We ran r²SCAN+rVV10 on monoclinic (P21/c) Hf0.5Zr0.5O2 with Mg on 6.25% of the cation sites and Nb on 12.5% of the cation sites (stress-free, one quasi-random Hf13Zr13Nb4Mg2O64 cell) and found that its angle between the a and c axes of the monoclinic cell (β) is 99.2 deg and its cell volume normalised by the number of cation sites is 34.12 Å^3.

When (Sc, W) co-doped monoclinic ZrO2 (P21/c) with 12.5% Sc and 6.25% W on the cation sites (no applied stress, one SQS realization with cell contents Zr26Sc4W2O64) is calculated with r²SCAN+rVV10, the angle between the a and c axes of the monoclinic cell (β) is 99.1 deg and the cell volume normalised by the number of cation sites is 34.52 Å^3.

We ran r²SCAN+rVV10 on P21/c HfO2 with 6.25% of the cations replaced by Tb, charge-balanced by O vacancies at 1.56% site concentration (no applied stress, one SQS realization with cell contents Hf30Tb2O63) and found that its angle between the a and c axes of the monoclinic cell (β) is 99.2 deg and its cell volume normalised by the number of cation sites is 34.81 Å^3.

We ran r²SCAN+rVV10 on P21/c Hf0.75Zr0.25O2 with 6.25% of the cations replaced by Ba, charge-balanced by O vacancies at 3.12% site concentration (no applied stress, one SQS realization with cell contents Hf23Zr7Ba2O62) and found that its angle between the a and c axes of the monoclinic cell (β) is 98.5 deg and its cell volume normalised by the number of cation sites is 34.84 Å^3.